Relaxed structures from a DFT study of gaseous Sc(NH2)(NEtMe)2; name: amidobis(ethylmethylamido)scandium

They can include metastable forms and fragments. An ion may have rearranged or come apart. Learned potentials proposed many of the starting structures.

The neutral form of Sc(NH2)(NEtMe)2 (6 C, 18 H, 3 N and 1 Sc atoms, singlet), relaxed in ωB97X-D3(BJ):
28
pbc="F F F"
Sc 0.48 -0.717 -0.191
N 1.622 -2.336 -0.54
H 1.69 -3.172 0.028
H 2.226 -2.477 -1.341
C -1.641 0.997 2.915
C -1.879 0.044 1.74
N -0.732 -0.777 1.391
C -0.483 -1.85 2.338
H -0.81 1.687 2.691
H -2.541 1.598 3.125
H -1.383 0.45 3.835
H -2.751 -0.603 1.968
H -2.171 0.636 0.855
H 0.364 -2.474 1.999
H -0.219 -1.488 3.351
H -1.358 -2.523 2.447
C 1.692 -0.18 -3.228
C 0.999 1.077 -2.717
N 0.475 0.897 -1.379
C -0.145 2.106 -0.873
H 2.059 -0.043 -4.257
H 2.557 -0.436 -2.594
H 1.002 -1.041 -3.234
H 0.184 1.357 -3.418
H 1.718 1.923 -2.741
H 0.563 2.96 -0.854
H -1.019 2.423 -1.479
H -0.5 1.964 0.163

The cation of Sc(NH2)(NEtMe)2 (6 C, 18 H, 3 N and 1 Sc atoms, charge +1, doublet), relaxed in ωB97X-D3(BJ):
28
pbc="F F F"
Sc 0.754 -0.437 0.068
N 2.404 -1.276 0.713
H 3.323 -0.846 0.693
H 2.525 -2.2 1.116
C -0.494 0.38 2.39
C -1.619 -0.553 1.956
N -1.301 -1.173 0.689
C -2.31 -2.037 0.142
H -0.365 1.209 1.671
H -0.711 0.849 3.36
H 0.46 -0.165 2.536
H -1.796 -1.351 2.704
H -2.58 -0.013 1.86
H -1.93 -2.587 -0.729
H -2.678 -2.749 0.903
H -3.178 -1.426 -0.173
C 0.42 -0.42 -2.463
C 0.669 1.072 -2.188
N 0.841 1.315 -0.761
C 1.203 2.679 -0.432
H 0.315 -0.618 -3.537
H 1.274 -1.064 -2.151
H -0.526 -0.784 -2.011
H -0.181 1.652 -2.595
H 1.569 1.382 -2.751
H 2.141 2.984 -0.93
H 0.415 3.393 -0.734
H 1.355 2.784 0.654

The anion of Sc(NH2)(NEtMe)2 (6 C, 18 H, 3 N and 1 Sc atoms, charge -1, doublet), relaxed in ωB97X-D3(BJ):
28
pbc="F F F"
Sc 1.203 -0.542 0.223
N 1.615 -2.414 -0.493
H 1.115 -3.258 -0.237
H 2.419 -2.694 -1.043
C -2.038 0.94 2.463
C -1.693 -0.054 1.343
N -0.407 -0.694 1.473
C -0.355 -1.677 2.528
H -1.277 1.736 2.511
H -3.024 1.409 2.292
H -2.068 0.446 3.448
H -2.508 -0.815 1.29
H -1.72 0.483 0.378
H 0.622 -2.195 2.516
H -0.468 -1.256 3.55
H -1.141 -2.461 2.416
C 1.297 -0.209 -3.28
C 0.794 1.05 -2.582
N 0.82 0.929 -1.151
C 0.421 2.156 -0.504
H 1.245 -0.104 -4.377
H 2.345 -0.41 -3.001
H 0.708 -1.088 -2.976
H -0.239 1.275 -2.946
H 1.412 1.917 -2.918
H 1.071 3.018 -0.773
H -0.626 2.455 -0.748
H 0.474 2.056 0.597

The neutral form of Sc(NH2)(NEtMe) (3 C, 10 H, 2 N and 1 Sc atoms, doublet), relaxed in ωB97X-D3(BJ):
16
pbc="F F F"
Sc 1.271 1.174 0.824
N 0.083 2.726 1.125
H -0.898 2.817 0.891
H 0.373 3.597 1.558
C -1.686 0.04 -0.467
C -0.573 -0.996 -0.568
N 0.666 -0.496 -0.015
C 1.757 -1.449 -0.08
H -1.874 0.311 0.585
H -2.627 -0.342 -0.892
H -1.416 0.959 -1.014
H -0.432 -1.284 -1.631
H -0.883 -1.923 -0.042
H 1.55 -2.374 0.495
H 2.003 -1.747 -1.119
H 2.685 -1.013 0.35

The cation of Sc(NH2)(NEtMe) (3 C, 10 H, 2 N and 1 Sc atoms, charge +1, singlet), relaxed in ωB97X-D3(BJ):
16
pbc="F F F"
Sc 1.304 -0.538 0.341
N 2.329 -1.892 -0.576
H 3.238 -2.302 -0.385
H 1.976 -2.34 -1.419
C 0.093 1.271 1.675
C -0.901 0.98 0.537
N -0.386 -0.053 -0.364
C -1.262 -0.391 -1.474
H 1.063 1.687 1.318
H 0.267 0.396 2.344
H -0.292 2.046 2.352
H -1.086 1.919 -0.015
H -1.861 0.665 0.982
H -1.452 0.491 -2.11
H -2.232 -0.771 -1.111
H -0.798 -1.17 -2.096

The anion of Sc(NH2)(NEtMe) (3 C, 10 H, 2 N and 1 Sc atoms, charge -1, singlet), relaxed in ωB97X-D3(BJ):
16
pbc="F F F"
Sc 1.871 0.294 0.515
N 1.632 2.151 1.233
H 0.846 2.779 1.336
H 2.458 2.621 1.597
C -1.455 0.902 0.074
C -1.072 -0.488 -0.426
N 0.329 -0.764 -0.247
C 0.688 -2.08 -0.723
H -1.227 1.004 1.148
H -2.532 1.094 -0.073
H -0.887 1.679 -0.462
H -1.358 -0.574 -1.501
H -1.696 -1.246 0.103
H 0.144 -2.891 -0.189
H 0.489 -2.21 -1.811
H 1.768 -2.268 -0.573
